crystal  case  theory  remark  Pd 3d5/2 binding energy (referenced to the Fermi level, calibrated to one measured line) [eV]  ΔBE(Pd 3d5/2) vs. the substrate peak [eV]  initial-state term of ΔEB(Pd 3d5/2) relative to the substrate line [eV]  relaxation contribution to the Pd 3d5/2 chemical shift with respect to the substrate peak [eV]
clean (111) surface of palladium  surface Pd atom (bonded to 9 Pd, and to N of the adsorbate; 0.1 Å above the adsorbate-free surface's top heavy atom) beside intact adsorbed pyridine, coverage 0.95 per nm²  r2SCAN ΔSCF on r2SCAN+rVV10 geometries  its lab check passed, but had no case like this  335.27  0.18  -0.01  0.19